{"compound": "orthorhombic BaRu2Ge2", "space_group": "Fddd, no. 70", "system": "neutral vacant germanium site, 30 atoms per supercell", "method": "HISS", "near-Fermi-level density of states (DOS, window half-width ≈ 0.4 eV) [states/eV per atom]": 0.197}
{"compound": "rhombohedral Cs2Sn2O3", "space_group": "R-3m, no. 166", "system": "barium substituting for cesium (site 2 of 2), x_Ba = 12.5%", "method": "PBEsol", "computed width of the largest electronic gap close to EF [eV]": 0.715, "computed highest occupied to lowest unoccupied eigenvalue gap [eV]": 0.000}
{"compound": "chalcopyrite zinc tin diphosphide", "space_group": "I-42d, no. 122", "system": "selenium substituting for tin, substituted fraction x = 1/10", "method": "GW (G0W0 from r²SCAN)", "computed width of the largest electronic gap close to EF [eV]": 1.078, "computed highest occupied to lowest unoccupied eigenvalue gap [eV]": 1.078, "expt.": "undoped ZnSnP2 (I-42d): band gap = 1.62 eV"}
{"compound": "orthorhombic La2RhPt3Si4", "space_group": "C222, no. 21", "system": "scandium substituting for lanthanum, substituted fraction x = 1/6", "method": "HSE06", "substitutional energy [eV]": 0.89}